First-principles data

Calculations on ScCuGa [P-62m] with r2SCAN yield a 3d-projected local density of states at the Fermi level per eV per scandium atom of 0.52, a 3d-projected local density of states at the Fermi level per eV per copper atom of 0.062, a 4s-projected local density of states at the Fermi level per eV per gallium atom of 0.019 and a 4p-projected local density of states at the Fermi level per eV per gallium atom of 0.22. With r2SCAN shifted to the HSE06 gap, we obtain for TlF3 [Pnma] an absorption threshold for vertical transitions at α = 1 μm⁻¹ of 3.39 eV, a calculated onset–gap separation (E_onset − E_gap) of 0.08 eV, an absorption threshold for vertical transitions at α = 10 μm⁻¹ of 4.29 eV, a direct optical absorption coefficient α at λ = 589 nm of 0.00 per μm and an ideal solar cell efficiency for a 0.5 μm thick absorber with direct absorption only of 1.7 %.